ScHI₂ in R3m, No. 160, +4.5% shear strain between [1-100] and [0001] by optB88-vdW (remark: doubtful) -> me* 1.11 m_e
Mg₅ZnSTe₅ in P3m1, No. 156 by GGA-PBEsol -> me* 0.17 m_e
Mg₂Zn₃SSe₄ in R3m, No. 160 by GGA-PBEsol -> me* 0.14 m_e
Ag₂SrCaMg₂Si₂N₆ in C2, No. 5 by r²SCAN -> me* 0.37 m_e
Ga₂CS in P4̄m2, No. 115, on the lattice of Al2CS by HISS -> me* 0.26 m_e
HP2-SiS₂ in P2₁/c, No. 14 by TASK -> me* 0.80 m_e
Zn₂Ga₃AlO₈ in R3̄m, No. 166, +3.6% shear strain between [1-100] and [0001] by r²SCAN -> me* 0.28 m_e
Li₈SnSiO₈ in Amm2, No. 38 by HSE06 -> me* 0.65 m_e
CuHS in Aem2, No. 39 by LDA -> me* 0.22 m_e
C8H12O4 in P-1, at 2 GPa by r2SCAN+D3(BJ)-ATM -> me* 4.03 m_e
AgBC₄N₄ in P4̄3m, No. 215, at 6 GPa by GGA-PBEsol (remark: doubtful) -> me* 3.17 m_e
Al₂Ti₂O₇ in C2/c, No. 15, at 6 GPa by TPSS -> me* 2.27 m_e
brookite (TiO₂) by LDA -> me* 1.21 m_e [observed: TiO2 (anatase, I41/amd): electron mass = 1 m_e (single crystal)]
Rb2MgZnF6 in Fm-3m by r²SCAN -> me* 0.51 m_e
Lu3BiO6 in R-3 by r²SCAN -> me* 2.35 m_e
CsCl-type MgO by GGA-PBEsol -> me* 0.27 m_e